crystal & symmetry & case & method & theoretical band gap [eV] & observed \\
\hline
GaCuAsCl & I2$_1$2$_1$2$_1$, no. 24 & -2.4% isotropic strain within the (100) plane & WC & 0.2 & - \\
PbAs$_2$S$_4$ & Pnma, no. 62 & at 1.5 gigapascals & HSE06@PBE & 1.2 & - \\
SnHfGe$_4$Si$_2$O$_{16}$ & C2/m, no. 12 & shear strain of +1.5% between the [001] and [010] directions & PBEsol & 2.1 & - \\
BaCaZr2O6 & Imm2 & +4.5% shear strain between [001] and [010] & r2SCAN & 4.2 & - \\
ZrCaO$_3$ & Pnma, no. 62 & - & GLLB-SC & 7.3 & - \\
Ca5ZnO6 & P-6m2 & -1.5% biaxial strain in the (0001) plane & HSE06@PBE & 3.9 & - \\
ordered Mg$_{0.4}$Cd$_{0.2}$Zn$_{0.4}$O & R3m, no. 160 & R3m ordered phase, 30% dissimilar pairs & PBE & 0.4 & - \\
NaO & P$\bar{6}$2m, no. 189 & - & HSE06@PBE & 4.0 & - \\
ordered ZnSe$_{0.5}$Te$_{0.5}$ & P3m1, no. 156 & - & PBE0 & 2.1 & ZnSe0.5Te0.5 (alloy, F-43m): band gap 2.3 eV \\
VWF$_6$Cl$_2$ & Fm$\bar{3}$m, no. 225 & - & LAK & 0.3 & - \\
Sc$_2$O$_3$ & R$\bar{3}$c, no. 167 & - & PBE & 4.1 & Sc2O3 (Ia-3): band gap 5.7 eV \\
YLaO$_3$ & P$\bar{3}$m1, no. 164 & shear strain of +1.12% between the [11$\bar{2}$0] and [1$\bar{1}$00] directions & PBE & 3.6 & - \\
AgAlSeS & I212121 & -1% biaxial strain in the (001) plane & HSE06 & 2.7 & - \\
CoNiB & Ima2 & -1.5% biaxial strain in the (001) plane & PBEsol & 0.0 & - \\
Au$_3$CsSe$_2$ & P$\bar{3}$m1, no. 164 & -1.5% isotropic strain within the (10$\bar{1}$0) plane & PBEsol & 1.3 & - \\
Mg3CTe & Pm-3m & +1.2% biaxial strain in the (001) plane & HSE06@PBE & 1.4 & - \\